First-principles data

La4AgGa3 (space group P4/mmm, No. 123) / r²SCAN / cell volume per atom 27 Å3/atom
MgZnAl4 (space group Cmc2_1, No. 36) / r²SCAN / unscreened free-electron (Drude) plasma energy 9.25 eV / minimum unscreened plasma energy over polarizations 8.68 eV / lowest plasmon energy 14.74 eV / −ε_1/ε_2 at 633 nm 1.3 / solar-weighted absorptance of an optically thick sample 12 % / daylight transmittance of a 10 nm film 9 %